{"compound": "uranyl metavanadate", "space_group": "C2/m, #12", "method": "r2SCAN", "heat of formation [eV atom⁻¹]": -2.71}